Calculations on the gas-phase reaction TiCl4(SMe2) → TiCl4 + Me2S with PBE0-D3(BJ) yield a r(Ti-S), leaving ligand, reactant geometry of 2.672 angstrom, a Wiberg-Mayer bond order to the leaving group (total) of 0.35, a relaxed force constant (1/compliance constant) of the scissile bond of 49 N/m, a Bader fragment charge of the leaving ligand before dissociation of 0.13 e and a non-ZPE-corrected dissociation energy to fragments in their unrelaxed geometries of 97 kJ mol⁻¹.